Calculated properties

the H2O + SiH(OH)(SiH3)2 reaction yielding SiH(OH)2(SiH3) + SiH4 in water (undissociated molecules at 1 mol/L in pure water, no explicit solvent) was studied in ωB97M-V/C-PCM//B3LYP-D4 (remark: checked against only a few measurements), where its free energy of reaction ΔGr (T = 25 °C) equals -114.3 kJ/mol.